We ran HSE06 ΔSCF on r2SCAN geometries on an In atom (neighbours O at 2.15, 2.21, 2.25, 2.30 and 2.48 Å; H at 1.76 Å; nearest metal Zn at 2.91 Å; 1.76 Å from the defect) at an O vacancy holding two H (charge 0; as two H on metals; the missing O was bonded to 2 Ga and 1 Zn; nearest metals Ga at 1.7 Å, Ga at 1.9 Å, Zn at 3.4 Å, In at 3.9 Å and Ga at 4.1 Å) in amorphous InGaZnO4 of low density (5.24 g/cm³) (remark: not checked against measurements; a learned potential made the glass) and found that its In 3d core-level binding energy shift relative to the In average in the defect-free film is -0.10 eV.